Simulation summary

Within HSE06 (partly with r2SCAN force constants) + T-matrix and Boltzmann transport, F on C's site in 4H-SiC (P63mc) (4H polytype, hexagonal (h) C site, charge +3, no free-carrier scattering, averaged over directions) (remark: the same calculation in r2SCAN missed its lab check on dopants that give free carriers; the defect's scattering is probably a little low; rough, as it's largely extrapolated to long waves; rough, as a distortion around the defect is nearly unstable) is found to have a lattice thermal conductivity at 300 K (1e21 defects/cm³) of 68.3 W/(m K).